Compound & Symmetry & Case & Method & Remark & Result \\
\hline
Pb$_2$Sn$_2$S$_3$Se & R$\bar{3}$m, #166 & -4.5% uniaxial strain along [0001] & r2SCAN & - & elastic strain energy 8.766 meV per atom; applied uniaxial stress (σ > 0 for tension) -2.236 GPa \\
Pb$_2$GeSi & P3m1, #156 & - & OFR2 & - & DOS near E$_F$ (about ±0.2 eV) 0.401 states/eV per atom \\
NaBi$_2$TaO$_6$ & R3, #146 & +3% biaxial strain in the (10-10) plane, other dimensions held & mBEEF & - & theoretical minimum vertical band gap 3.625 eV \\
MnCo & Pmma, #51 & +1% biaxial strain in the (001) plane & optB88-vdW & - & volume 10.4 A^3/atom \\
KLu$_2$FeO$_6$ & R$\bar{3}$, #148 & - & PBEsol & - & hole conductivity effective mass (directional harmonic mean) 2.452 m_0; arithmetic mean of the Voigt and Reuss shear moduli 45.83 GPa; Hill Young's modulus E$_H$ 115.9 GPa; elastic tensor component C$_{11}$ 184.3 GPa; elastic tensor component C$_{12}$ 69.75 GPa; elastic tensor component C$_{13}$ 23.15 GPa \\
SnSiO$_4$ & Cmmm, #65 & +3% shear strain between [001] and [010] & PBEsol & - & theoretical E$_{gap}$ 2.06 eV \\
BeCdGeTe$_4$ & I$\bar{4}$, #82 & - & PBEsol & - & elastic tensor component C$_{33}$ 55.13 GPa; elastic tensor component C$_{44}$ 27.47 GPa; polycrystalline Poisson's ratio ν (Hill average) 0.268; longitudinal wave velocity of the polycrystalline aggregate 3.263 km s⁻¹; transverse acoustic velocity v$_T$ in polycrystalline form 1.837 km s⁻¹; Debye temperature from elastic constants 197.2 K \\
Y$_3$Au$_2$In & P4/mmm, #123 & +1% biaxial strain in the (100) plane & r²SCAN+SOC & - & volume 24.4 A^3/atom \\
ZnHg$_5$S$_2$Te$_4$ & P3m1, #156 & - & MACE-MPA-0 (machine-learned potential) & - & elastic tensor component C$_{44}$ 13.06 GPa; polycrystalline Poisson's ratio ν (Hill average) 0.325; longitudinal wave velocity of the polycrystalline aggregate 2.898 km s⁻¹; transverse acoustic velocity v$_T$ in polycrystalline form 1.474 km s⁻¹; Debye temperature from elastic constants 154.2 K \\
TaCoCuAl & F-43m & - & mBEEF & - & volume 13.0 A^3/atom \\
SnGe$_6$S$_3$Te$_4$ & Cm, #8 & - & HSE06 & - & theoretical minimum vertical band gap 0.612 eV \\
TiZrBi & I4/mmm & - & PBEsol & - & DOS near E$_F$ (about ±0.2 eV) 1.107 states/eV per atom; arithmetic mean of the Voigt and Reuss shear moduli 18.31 GPa; Hill Young's modulus E$_H$ 51.63 GPa; elastic tensor component C$_{11}$ 109.1 GPa; elastic tensor component C$_{12}$ 90.54 GPa; elastic tensor component C$_{13}$ 68.47 GPa \\
CdY2Ag & P4/mmm & +2.4% biaxial strain in the (001) plane & r2SCAN & - & DOS near E$_F$ (about ±0.2 eV) 0.724 states/eV per atom; average electron speed at the Fermi level 4.074 10⁵ m/s; average in-plane stress (tensile positive) 2.179 GPa \\
Cu$_2$Ga$_2$Se$_3$S & C2, #5 & at 4 GPa & HISS & - & min. optical phonon freq. at Γ (imag. as negative) 66.70 1/cm \\
Hg$_3$Zn$_5$S$_5$Se$_3$ & P3m1, #156 & +2.4% biaxial strain in the (0001) plane, other dimensions held & Stillinger-Weber (force field) & without LO-TO splitting & maximum zone-center phonon frequency (no LO-TO splitting) 425 1/cm \\
Be$_4$TeO$_3$ & Amm2, #38 & - & HSE06 & - & theoretical E$_{gap}$ 0.52 eV \\
BaCd$_2$Sb & P4mm, #99 & - & PBEsol & - & enthalpy of formation -0.36 eV atom⁻¹ \\
WMoN & Imma, #74 & - & r²SCAN+SOC & - & volume 12.1 A^3/atom \\
Ca5MgS6 & C2/m & - & PBEsol & doubtful & effective mass of electrons 0.41 m_0 \\
MgYSn2 & P4/mmm & +0.75% shear strain between [001] and [110] & optB88-vdW & - & DOS near E$_F$ (about ±0.2 eV) 0.468 states/eV per atom; average electron speed at the Fermi level 7.261 10⁵ m/s; elastic strain energy 0.090 meV per atom; shearing stress (τ) 0.143 GPa \\
Al$_5$P$_3$O$_3$ & Pmm2, #25 & - & SCAN & - & volume 17.8 A^3/atom \\
Pb$_5$SnS$_4$Se$_2$ & P$\bar{3}$m1, #164 & - & r2SCAN & - & volume 27.2 A^3/atom \\
NbPtZn & Cmcm, #63 & - & PBEsol & - & min. optical phonon freq. at Γ (imag. as negative) 79.42 1/cm \\
Mg2AsP7 & P1 & - & GW (G0W0 from PBE) & - & theoretical minimum vertical band gap 1.036 eV \\